gallium mononitride, Cd$_{\mathrm{Ga}}$ center, charge 0, spin 1/2, about Cs symmetry, nucleus: Ga with 4 N at 1.92 to 1.96 Å, 5.17 Å from the atom with the most spin, mean of 2 alike; DD-PBE0 on HSE06 geometries (remark: the isotropic part lacks core polarization); Fermi contact term for ⁶⁹Ga -15.7 MHz; Ga-69 dipolar hyperfine constant A$_{dip}$ (A∥ = A$_{iso}$ + 2A_dip) 2.45 MHz